## LaCuAuGe2 (space group No. 119), neutral vacancy on the copper sublattice (V_Cu), simulation box of 25 atoms
r²SCAN+SOC results
electronic density of states near the Fermi level (within about 0.4 eV): 0.312 states/eV per atom

## CaIrO3 (space group Cmcm), Cl substituting for O (4-fold site), 1 in 18
LDA results
remark: doubtful: it includes the strain energy of another functional's geometry
substitutional energy: 3.19 eV

## NaCaCoH6 (space group No. 216)
PBEsol results
E_f: -0.46 eV atom⁻¹

## CrB-type MnB
PBEsol results
electronic density of states near the Fermi level (within about 0.4 eV): 0.674 states/eV per atom
electron spin polarization in an energy window around EF: 25.98 %
largest atomic spin magnetic moment: 1.648 μB